First-principles data

1. 3-atom indium cluster on the (111) surface of aluminum, most stable cluster geometry obtained, surface reaction not included: RPBE (remark: the same calculation in r2SCAN+rVV10 missed its lab check) binding energy per atom relative to isolated adatoms (positive = bound) 0.09 eV, dissociation energy for loss of one atom as an isolated adatom 0.17 eV, per-atom atomization energy of the supported cluster, to free atoms and the bare surface 2.00 eV
2. a-SiO₂ with an OH site density of 4.1 sites/nm², tricarbonyl(cycloheptatriene)molybdenum adsorbed on a full inhibitor layer of bis(dimethylamino)dimethylsilane (bound by SiMe2(NMe2)2 + H* → SiC4H12N* + C2H7N; 2.1 per nm²), 10 Pa gas pressure, 1.45 nm² cell: transition-state theory on rev-vdW-DF2//r2SCAN+rVV10 (remark: not checked against measurements; one patch of a glass that a learned potential made; the slab has a lower form; with estimated vibrations) log10 of the equilibrium fractional coverage by the intact molecule at 250 °C, ignoring reactions -7.4
3. OH⁺ + Si + 2e⁻ fragmentation channel of gas-phase Si(OH) under electron ionization: CCSD(T)//ωB97X-D3(BJ) (remark: not checked against measurements) minimum energy thermochemically required for the reaction at 0 K 17.95 eV
4. solid Fe(C7H16N3)2(tmeda) (C7H16N3 has SMILES CC(C)[N-]N=NC(C)(C)C), molecular crystal, space group C2/c, 2 formula units per primitive cell: rev-vdW-DF2 mass per unit volume 1.198 g/cm³, unique-axis cell parameter 16.161 Å
5. bare Cu(111), I atom (in H2ISi; bonded to Si, and to 3 Cu of the surface) of reacted SiH2I2 (split into H2ISi (on Cu) and I (on Cu)), coverage 1.14 per nm²: r2SCAN ΔSCF on r2SCAN+rVV10 geometries (remark: its lab check passed, but had no case like this; other products may be lower) Fermi-referenced I 3d5/2 XPS binding energy calibrated to a single measured peak 619.81 eV
6. an isolated pair of neutral Mo and Cs atoms, lowest electronic state found, relative to the separate atoms: scalar-relativistic LDA (remark: not checked against measurements) two-body interaction energy at 1.4 Å separation 53.43 eV, two-body interaction energy at 1.5 Å separation 35.40 eV, two-body interaction energy at 1.6 Å separation 23.23 eV, two-body interaction energy at 1.8 Å separation 9.516 eV, two-body interaction energy at 2 Å separation 3.566 eV, two-body interaction energy at 2.2 Å separation 1.256 eV
7. a-Si₂N₂O, reaction Si-N + NH3 → Si-NH2 + H-N of one molecule with one Si-N bond, attack on Si bonded to 2 O and 2 N, at one 1.76 Å bond chosen for a low-energy TS, the leaving N linking 3 Si with angles of 116° and 130° to that bond: rev-vdW-DF2 on r2SCAN+rVV10 geometries (remark: the same calculation in r2SCAN+rVV10 missed its lab check on reaction energies; a learned potential made the glass) energy of reaction from the separated gas molecule and glass, negative when energetically favored -0.40 eV
8. gaseous MoO(acac)2⁻, quartet, anion of: bis(acetylacetonato)oxomolybdenum: B2GP-PLYP-D3(BJ)//ωB97X-D3(BJ) (remark: a ground state's spin is unsure) E_el(doublet) − E_el(quartet) 0.04 eV
9. gaseous IrOCl, name: chlorooxoiridium: ωB97M-V//ωB97X-D3(BJ) proportion of Ir 6s character in the vertically ionised molecular orbital 44 %, proportion of Ir 5d character in the vertically ionised molecular orbital 39 %, proportion of O 2p character in the vertically ionised molecular orbital 15 %, RMS radius of the orbital vacated by vertical ionization 1.4 Å
10. the reaction HCHO* → HCO* + H* on Ir(111) precovered with 13.6 F per nm², 1.03 nm² cell: RPBE//rev-vdW-DF2 (remark: not checked against measurements) ΔE_rxn (species adsorbed separately) -0.08 eV
11. isolated Ru adatom on Rh(111) under 3% biaxial tensile strain: r2SCAN+rVV10 (remark: this method missed its lab check on metal adatoms; functionals disagree on its spin; the slab's magnetism may be an artefact) adsorption energy relative to the free atom (negative = bound) -4.743 eV
12. amorphous oxide with a metal composition of In:Ga:Zn = 1:1:4, melt-quench model no. 1, without defects: LAK ΔSCF on r2SCAN geometries (remark: such values missed their lab check; a learned potential made the glass) shift in mean XPS binding energy difference (O 1s − In 3d), referenced to crystalline In₂O₃ 0.13 eV, offset of the mean oxygen 1s minus gallium 2p binding-energy difference from the crystalline beta-Ga₂O₃ value -0.16 eV, shift in mean XPS binding energy difference (O 1s − Zn 2p), referenced to crystalline ZnO -0.39 eV